LaAl2Si2 (space group P-3m1), +3% biaxial strain in the (0001) plane / GGA-PBEsol / density of states within about 0.2 eV of the Fermi level: 0.379 states/eV per atom / energy relative to the unstrained cell: 13.23 meV/atom / mean in-plane stress, positive in tension: 3.269 GPa
In5CoLu (space group P4/mmm, #123) / vdW-DF-C09 / density of states within about 0.2 eV of the Fermi level: 0.367 states/eV per atom
MgPt7 (space group Fm-3m, #225) / r²SCAN (remark: doubtful) / density of states within about 0.2 eV of the Fermi level: 0.998 states/eV per atom
PtRuO4 (space group Cmmm, #65), (001) biaxial strain, ε = -1.2% / HSE (remark: doubtful: the run may have ended in a false, metastable or unconverged electronic or spin state) / density of states within about 0.2 eV of the Fermi level: 0.206 states/eV per atom
PtSeTe (space group P-3m1, #164) / GGA-PBEsol / density of states within about 0.2 eV of the Fermi level: 0.403 states/eV per atom
SnPdS2 (space group R-3m, #166) / BLYP / density of states within about 0.2 eV of the Fermi level: 0.756 states/eV per atom / mean Fermi velocity: 5.110 10⁵ m/s
Co4WTa (space group Cmmm, #65), with the lattice vectors of TaWMo4 / r²SCAN / density of states within about 0.2 eV of the Fermi level: 0.725 states/eV per atom / spin polarisation near the Fermi level: 2.33 % / largest spin moment on one atom: 1.912 μB
PtTe (space group R3m) / OFR2 / density of states within about 0.2 eV of the Fermi level: 0.453 states/eV per atom
Ti2SiAsTe2 (space group P-4m2, #115) / SCAN+rVV10 / density of states within about 0.2 eV of the Fermi level: 0.327 states/eV per atom
InPd5 (space group P-62m, #189), with the lattice vectors of Ag5In / HISS / density of states within about 0.2 eV of the Fermi level: 0.371 states/eV per atom
MoYRa2O6 (space group Fm-3m, #225), (001) in-plane biaxial strain of +1.5%, no out-of-plane cell relaxation / r²SCAN+rVV10 / density of states within about 0.2 eV of the Fermi level: 0.403 states/eV per atom / energy relative to the unstrained cell: 7.558 meV/atom / mean in-plane stress, positive in tension: 5.092 GPa
Mg5Cu3 (space group Cmmm), on the lattice of Mg5Au3 / rev-vdW-DF2 / density of states within about 0.2 eV of the Fermi level: 0.315 states/eV per atom
Ga4Cu2Sc (space group R-3m, #166) / GGA-PBEsol / density of states within about 0.2 eV of the Fermi level: 0.278 states/eV per atom / shear modulus (Hill average): 43.10 GPa / Young's modulus (Hill average): 113.1 GPa / elastic constant C11: 175.3 GPa / elastic constant C12: 62.51 GPa / elastic constant C13: 71.39 GPa
VO (space group P4/nmm, #129), [100]–[001] shear strain: +2.25% / r²SCAN-L / density of states within about 0.2 eV of the Fermi level: 0.707 states/eV per atom / mean Fermi velocity: 3.461 10⁵ m/s / energy relative to the unstrained cell: -0.356 meV/atom / shear stress: -0.068 GPa
NiAuO2 (space group R-3m, #166) / BEEF-vdW / density of states within about 0.2 eV of the Fermi level: 0.496 states/eV per atom / mean Fermi velocity: 2.539 10⁵ m/s / spin polarisation near the Fermi level: 89.07 % / largest spin moment on one atom: 0.885 μB
GaAuNi2 (space group P4/mmm, #123), (001) biaxial strain, ε = +1.2% / WC / density of states within about 0.2 eV of the Fermi level: 0.433 states/eV per atom / mean Fermi velocity: 2.320 10⁵ m/s / energy relative to the unstrained cell: 1.831 meV/atom / mean in-plane stress, positive in tension: 2.030 GPa